DFT results

Within r2SCAN, PtZnLa$_{2}$O$_{6}$ [P2$_{1}$/c] (temp. 300 K) is found to have a phonon thermal conductivity along the a axis of 4.3 W/mK, a lattice thermal conductivity κ$_{l}$ in the b direction of 3.5 W/mK and a lattice thermal conductivity along the c axis of 4.5 W/mK. Within r2SCAN, V$_{2}$TiBi$_{6}$O$_{16}$ [C2] is found to have a stiffness coefficient c$_{11}$ of 83.7 GPa, a stiffness coefficient c$_{12}$ of 24.5 GPa, a stiffness coefficient c$_{13}$ of 47.3 GPa, a stiffness coefficient c$_{22}$ of 132 GPa, a stiffness coefficient c$_{23}$ of 29.0 GPa and a stiffness coefficient c$_{33}$ of 135 GPa. Sn$_{3}$GeTe$_{4}$ [R3m] was studied in r²SCAN+rVV10 (remark: without LO-TO splitting), where its highest Γ-point phonon frequency equals 135 1/cm. Within r²SCAN + spin-orbit coupling, holes in indium(III) selenide [P$\bar{3}$m1] (remark: The undoped crystal's own electrons and holes change the coefficient by 10 μV/K or more up to 10¹⁸ per cm³ at 300 K, up to 10²⁰ at 600 K and up to 10²⁰ at 900 K, and the second set's often at heavier doping and lower temperature too. Those values, of which some even have their sign reversed, hang on the gap, and on giving electrons and holes the same relaxation time. r2SCAN usually makes a gap too narrow. HSE06 gives these bands a gap of 0.60 eV) is found to have a max. power factor/τ (T = 300 K) of 44 ×10¹⁰ W/(m K² s), a max. power factor/τ (T = 600 K) of 84 ×10¹⁰ W/(m K² s) and a max. power factor/τ (T = 900 K) of 110 ×10¹⁰ W/(m K² s).